First-principles data

An O atom (neighbours Zn at 1.84 Å (which has 3 O), Ga at 1.86 Å (3 O), Zn at 2.13 Å (4 O); 2.45 Å from the defect) at an O vacancy (charge +1; the missing O was bonded to 1 In, 1 Ga and 2 Zn; nearest metals Ga at 1.9 Å, Zn at 2.0 Å, Zn at 2.4 Å, In at 2.6 Å and In at 3.4 Å) in In-Ga-Zn oxide (amorphous, 3:1:2 metal atomic ratio) was studied in r2SCAN meta-GGA (remark: not checked against measurements; a learned potential made the glass; this form is never the stable one in HSE06), where its ¹⁷O isotropic hfcc equals -48.4 MHz, its ¹⁷O hyperfine coupling Axx (smallest-magnitude principal value) equals -35.8 MHz, its intermediate-magnitude principal value of the ¹⁷O hyperfine tensor equals -36.5 MHz and its ¹⁷O hyperfine coupling Azz (largest-magnitude principal value) equals -72.8 MHz.
Within HSE06 on r2SCAN+rVV10 geometries, Ce-doped t-ZrO2 (P42/nmc, 6.25% Ce on cation sites) (epitaxially strained to the (111) plane of the polar phase at -2% biaxial strain, in its own lowest-energy orientation, single Zr30Ce2O64 SQS) (remark: not checked against measurements) is found to have a highest occupied electronic level measured from that of the polar Pca2_1 film, with energies lined up at the anions of -0.17 eV and a conduction band minimum relative to that of the polar Pca21 film (aligned at the anions) of 0.04 eV.
Ce on the Hf sublattice at the 180° domain boundary on (010) in polar orthorhombic HfO2 (Pca2_1, No. 29) (defect of charge 0 at (0, 0, 0) in paraelectric parent coordinates, one per 53 Å² of Pbca-like wall, tetragonal pattern inverted, polar layers unshifted, oxygen traversing the cation plane as the wall advances) was studied in PBEsol on r2SCAN+rVV10 geometries (remark: not checked against measurements), where its easier-direction activation barrier for a domain-wall step across the defect equals 0.860 eV, its barrier to the wall stepping through the defect in the less favourable direction equals 0.909 eV, its overall energy barrier for the domain wall to pass the defect, easier direction equals 0.895 eV, its largest overall uphill energy for the domain wall to get past the defect, harder of the two directions equals 0.909 eV and its domain-wall propagation barrier in the absence of the defect, at equal wall area equals 0.806 eV.
Within HSE06 on r2SCAN geometries, an O atom (bonded to 1 In, 1 Ga and 1 Zn; 3.89 Å from the defect) at interstitial H (charge -1; as a hydroxyl; nearest metals Zn at 2.4 Å, In at 2.7 Å, In at 2.8 Å, Zn at 2.9 Å and In at 2.9 Å) in low-density a-InGaZnO4 model with ρ = 4.75 g·cm⁻³ (remark: such values missed their lab check; a learned potential made the glass; metals trap two of the electrons, and in HSE06 such forms are almost never as stable as charge +1; includes a lasting rearrangement of the glass) is found to have a ¹⁷O quadrupolar coupling constant C_Q of 4.91 MHz.